Simulation summary

compound, space group, theory, "ε″ (interband, 3 eV)", "ε″ (interband, 5 eV)"
Al3Ag2Ca2, C2/m, r2SCAN, 9.3, 4.3